Calculated properties

* Pb3GeO (space group Pm-3m), on the lattice of Pb3SiO: hybrid DFT (HSE06) calculated energy band gap 0.0 eV